r2SCAN+U run on orthorhombic VCaO3 finished: density = 4.29 g/cm³, energy above competing phases = -3 meV/atom [measured: density 4.291 g/cm³ (perovskite type, X-ray cell volume)]
Boltzmann equation in r2SCAN+U run on orthorhombic MoBO3 in #63 (remark: without scattering by spins) finished: ratio of the best direction's lattice thermal conductivity to the worst's at 300 K by the Boltzmann equation in r2SCAN+U = 1.16, lattice thermal conductivity in its worst direction at 300 K by the Boltzmann equation in r2SCAN+U = 27.82 W/(m K), mean lattice thermal conductivity in r2SCAN+U at 300 K = 30.8 W/(m K)
r2SCAN+rVV10 run on cubic PtLiTe in #216 finished: formation energy = -0.65 eV/atom
DFT (r2SCAN) run on rhombohedral Pd2NaTe3 in #160 finished: logarithmic mean energy of the phonons that couple = 8.5 meV, London penetration depth without defects in r2SCAN = 94 nm, coherence length without defects in r2SCAN = 136 nm, spread of the superconducting gap over the Fermi surface in r2SCAN = 64 %, product of λ and the phonons' mean square energy in r2SCAN = 82 meV²
r2SCAN+U, by a search for non-collinear orders run on Ni2MnO4 in Cmmm finished: net moment with spins free to turn = 0.00 μB per formula unit
r2SCAN+rVV10 run on orthorhombic BiTlPt2Ba6 in #38 finished: formation energy = -0.76 eV/atom
r2SCAN, of the electrons alone, at long wavelengths run on monoclinic Mo2ZrO8 in #12 (remark: relaxed again to a c axis 8% shorter than its try's) finished: birefringence = 0.189, refractive index = 2.054
DFT (r2SCAN) run on tetragonal Cu3NiDy2Si4 in #115 finished: resistivity at 300 K = 11.3 μΩ cm
DFT (r2SCAN) run on SrO2 in I4/mmm finished: density = 4.76 g/cm³, energy above competing phases = 9 meV/atom, cohesive energy = 4.58 eV/atom [measured: density 4.78 g/cm³]
r2SCAN+rVV10 run on Pt3Zn2Ga in Pmmm, (100) surface finished: surface energy = 1.71 J/m2
the Boltzmann equation for a metal (on r2SCAN's electron-phonon coupling, with PBEsol's spin-orbit correction) run on rhombohedral Ir3OsTi3HfSb4 in #160, spin-orbit: if heavy finished: phonon-limited resistivity at 300 K in r2SCAN, with any correction for spin-orbit coupling = 66.88 μΩ cm, phonon-limited resistivity at 300 K along the best direction in r2SCAN, with any correction for spin-orbit coupling = 64.30 μΩ cm, ratio of the highest to the lowest resistivity by direction in r2SCAN, with any correction for spin-orbit coupling = 1.13, mean free path of electrons at 300 K in r2SCAN, with any correction for spin-orbit coupling = 4.9 nm, Drude lifetime of the electrons at 300 K in r2SCAN, with any correction for spin-orbit coupling = 17.9 fs, resistivity at 300 K of a square wire 8 nm wide in r2SCAN, with any correction for spin-orbit coupling = 101.2 μΩ cm
r2SCAN+rVV10 run on monoclinic NbSnO4 in #8 finished: volume = 13.1 Å³/atom
DFT (r2SCAN) run on tetragonal Ni2BaP2 in #139 finished: magnetic moment = 0.00 μB/atom
DFT (r2SCAN) run on orthorhombic AlLiAs2 (012) surface in #29 (remark: may be polar) finished: surface energy = 0.52 J/m2
DFT (r2SCAN) run on hexagonal TaHfCP in #186 finished: volume = 14.2 Å³/atom
Boltzmann equation in r2SCAN run on tetragonal AlOs4TaTiSi in #123, temperature: 300 (remark: without scattering by electrons) finished: mean lattice thermal conductivity in r2SCAN at 300 K = 18.6 W/(m K), lattice thermal conductivity in its worst direction at 300 K by the Boltzmann equation in r2SCAN = 17.74 W/(m K), ratio of the best direction's lattice thermal conductivity to the worst's at 300 K by the Boltzmann equation in r2SCAN = 1.07
r2SCAN+U run on monoclinic MnNiMgF6 in #14 finished: formation energy = -3.03 eV/atom
r2SCAN+rVV10 run on rhombohedral SnHfCa2N4 (01-18) surface in #166 finished: ionization potential = 3.73 eV
DFT (r2SCAN) run on Cd2Si2As3P in C2 finished: shear modulus = 36 GPa, Young's modulus = 94 GPa
r2SCAN+D4 run on orthorhombic SbOF in #19 finished: shear modulus = 11 GPa, Young's modulus = 26 GPa
DFT (r2SCAN) run on fluorite-type In2Pt finished: width of the hyperbolic range of photon energy = 0.00 eV, chroma C* = 29, lightness L* = 83, redness a* = 7, yellowness b* = 28, least plasma energy over polarisations = 7.96 eV
optB88-vdW run on orthorhombic AlSbTeS2 in #36 finished: formation energy = -0.57 eV/atom
r2SCAN+rVV10 run on MgIrBi in F-43m finished: formation energy = -0.16 eV/atom
DD-RSH-CAM with spin-orbit coupling run on SiTe in Cmc21 finished: calculated band gap = 0.90 eV [measured: SiTe (amorphous): optical gap 1.24 eV (mobility edge to mobility edge transition, pump-probe reflectivity)]